a-Al2O3 (7.2 OH/nm²), MoOCl4 adsorbed on a full inhibitor layer of butylphosphonic acid (bound by BuPO3H2 + OH* → PC4H10O3* + H2O; 5.4 per nm²), 1.11 nm² supercell; HSE06-D3(BJ)//r2SCAN+rVV10 (remark: not checked against measurements; one patch of a glass that a learned potential made; the reference layer relaxed to a lower form; the slab has a lower form); energy change on adsorption of the intact molecule (negative if bound): -0.58 eV
bare Ru(0001) slab, (ethylcyclopentadienyl)(pyrrolyl)ruthenium adsorbed on a full inhibitor layer of (dimethylamino)trimethylsilane (bound by SiMe3(NMe2) → SiC5H14N* + ½ H2; 1.9 per nm²), less one molecule per cell,, 1.57 nm² supercell; r2SCAN+rVV10 (remark: not checked against measurements); energy change on adsorption of the intact molecule (negative if bound): -2.25 eV
bare W(110) slab, bis(cyclopentadienyl)dimethylhafnium adsorbed on a full inhibitor layer of acetic acid (bound by AcOH → C2H3O2* + ½ H2; 7.4 per nm²), 1.48 nm² supercell; rev-vdW-DF2//r2SCAN+rVV10 (remark: not checked against measurements); energy change on adsorption of the intact molecule (negative if bound): -0.41 eV
amorphous SiO2 with 4.1 OH per nm², dicarbonyl(cyclopentadienyl)(ethyl)ruthenium adsorbed, 1.45 nm² cell; optB88-vdW//r2SCAN+rVV10 (remark: not checked against measurements; one patch of a glass that a learned potential made; the slab has a lower form); energy change on adsorption of the intact molecule (negative if bound): -1.32 eV